Computed values

With HSE06, we obtain for SrTi2HfO6 (space group R32) a total magnetic moment per atom of 0.2 Bohr magnetons per atom.
Calculations on manganese(II) telluride (space group P63/mmc) (pressurized to 6 GPa) with revPBE yield a total magnetic moment per atom of 0.0 Bohr magnetons per atom.
Calculations on a two-dimensional crystal of NiIBr (+4% in-plane biaxial strain) with PBEsol yield a total magnetic moment per atom of 0.7 Bohr magnetons per atom.
Calculations on Mn4Au3AgO12 (space group Im-3) with PBE+U yield a total magnetic moment per atom of 0.7 Bohr magnetons per atom.
With LAK, we obtain for Mn2P (space group P-62m) a total magnetic moment per atom of 1.7 Bohr magnetons per atom.
Calculations on lanthanum vanadite (space group Pnma) (in the ferromagnetic phase) with PBE yield a total magnetic moment per atom of 0.4 Bohr magnetons per atom.
With PBE, we obtain for CsCl-type MnZn (+0.8% (001) biaxial strain) a total magnetic moment per atom of 0.0 Bohr magnetons per atom.
Calculations on Fe2InP (space group P21) (-0.8% (100) biaxial strain) with PBEsol yield a total magnetic moment per atom of 0.5 Bohr magnetons per atom.
With PBEsol, we obtain for MnFe2 (space group C2/m) (+2.4% [001] uniaxial strain, lateral dimensions fixed) a total magnetic moment per atom of 0.0 Bohr magnetons per atom.
Calculations on BaHfV2O7 (space group Imma) with PBEsol yield a total magnetic moment per atom of 0.2 Bohr magnetons per atom.
With PBEsol, we obtain for Ba2TiRuO6 (space group P4/mmm) (-1% (001) biaxial strain) (remark: doubtful) a total magnetic moment per atom of 0.0 Bohr magnetons per atom.
With PBE, we obtain for Fe5Pt3Ni2 (space group P4/mmm) (+1.5% [100] uniaxial strain, lateral dimensions fixed) a total magnetic moment per atom of 1.7 Bohr magnetons per atom.
Calculations on CrTaC2 (space group P4/mmm) with PBEsol yield a total magnetic moment per atom of 0.5 Bohr magnetons per atom.
Calculations on Na8CrO6 (space group P63cm) with r2SCAN yield a total magnetic moment per atom of 0.1 Bohr magnetons per atom.
Calculations on PdPtNi2 (space group R-3m) (same cell size and shape as FePtNi2) with PBE yield a total magnetic moment per atom of 0.5 Bohr magnetons per atom.
With PBEsol+U, we obtain for barium manganite (space group P63mc) a total magnetic moment per atom of 0.6 Bohr magnetons per atom.
With PBEsol, we obtain for Sn2FeNbO6 (space group P4/mmm) (remark: doubtful) a total magnetic moment per atom of 0.3 Bohr magnetons per atom.
With PBE+U, we obtain for VCr2AlO6 (space group R3) (remark: not the ground state) a total magnetic moment per atom of 0.8 Bohr magnetons per atom.
With WC, we obtain for K2PtCl6-type Rb2MoCl6 a total magnetic moment per atom of 0.2 Bohr magnetons per atom.
With PBEsol, we obtain for Ni2AuAg (space group Pmm2) (uniaxial [100] strain of -3%) a total magnetic moment per atom of 0.1 Bohr magnetons per atom.
Calculations on CoNbMo2O10 (space group P4mm) with PBE yield a total magnetic moment per atom of 0.3 Bohr magnetons per atom.
Calculations on CdCuW2O8 (space group P2) with LDA yield a total magnetic moment per atom of 0.1 Bohr magnetons per atom.
With SCAN, we obtain for MnFePtNi (space group Pmmm) (remark: not the ground state) a total magnetic moment per atom of 1.9 Bohr magnetons per atom.
With PBE, we obtain for YV4Al8 (space group I4/mmm) a total magnetic moment per atom of 0.0 Bohr magnetons per atom.